First-principles data

According to PBEsol on r2SCAN geometries, Ag diffusing by the vacancy mechanism in TaC (space group #225) (on the C sublattice, in a pair with one C vacancy) (remark: not checked against measurements; activation energies built on it missed their lab check) has a migration barrier (in all three dimensions) of 3.27 eV and a top of the highest hop in which the guest moves (above the lowest guest-vacancy pair) of 3.14 eV.
According to r2SCAN+rVV10, wurtzite-type AlN with scandium substituted on 33.3% of the cation sites ((0001) film, +3% biaxial strain, one Al₃₂Sc₁₆N₄₈ SQS) has a volume per cation site of 23.32 Å³, a c/a ratio of 1.420, a mean internal parameter u of 0.4169 and a mean in-plane stress (positive if tensile) of 7.2 GPa.
At the r2SCAN with semicore states level, an O atom (bonded to 2 In and 2 Ga at 1.92 to 2.28 Å) in amorphous phase of In-Ga-Zn-O with 2:2:1 cation stoichiometry (pristine structure from quench run 4) (remark: such values missed their lab check; a learned potential made the glass; the sign means little, as η is near 1) shows a quadrupole coupling C_Q of ¹⁷O of 2.40 MHz.
According to rev-vdW-DF2, an isolated tin atom adsorbed on the graphene basal plane (remark: the same calculation in r2SCAN+rVV10 missed its lab check on barriers) has a hopping diffusion barrier in the easiest direction of 0.005 eV.
According to transition-state theory on rev-vdW-DF2//r2SCAN+rVV10, (dimethylamino)trimethylsilane adsorbed on beta-Si₃N₄ (0001) with 6.0 OH and 6.0 NH groups per nm² (A = 1.50 nm², P = 10 Pa) (remark: not checked against measurements; the slab has a lower form) has a log10 of the equilibrium fractional coverage by the intact molecule, ignoring reactions (250 °C) of -5.3.
At the r2SCAN level, a Zn atom (neighbours O at 1.89, 1.96 and 2.19 Å; nearest metal Ga at 2.52 Å; 4.31 Å from the defect) with the most spin in its sphere at an O vacancy holding one H (charge 0; as H on metal; the missing O was bonded to 3 Ga; nearest metals Ga at 1.5 Å, Ga at 2.0 Å, Ga at 2.7 Å, Zn at 2.8 Å and Zn at 3.4 Å) in amorphous gallium zinc oxide with an atomic Ga:Zn ratio of 2:1 (remark: a learned potential made the glass; this form is never the stable one in HSE06) shows a net s spin on the atom (in its PAW sphere) of 0.115 electrons, a net p spin on the atom (in its PAW sphere) of 0.073 electrons and a net d spin on the atom (in its PAW sphere) of -0.004 electrons.
At the HSE06 on r2SCAN geometries level, glide on (101̄0) with slip vector 1/3[1̄21̄0] in CdS (space group #186) (glide-plane interlayer distance 2.42 Å, stretched 3% perpendicular to the slip plane, enthalpy at that constant normal stress) (remark: not checked against measurements) shows a unstable stacking fault energy (relaxed only along the normal) of 603 mJ/m².
According to ωB97X-D3(BJ), gaseous MoBr5⁺ (singlet, cation of: molybdenum pentabromide) (remark: a ground state's spin is unsure) has a zero-point energy of 0.137 eV, a lowest harmonic wavenumber of 13 cm-1 and a highest harmonic wavenumber of 390 cm-1.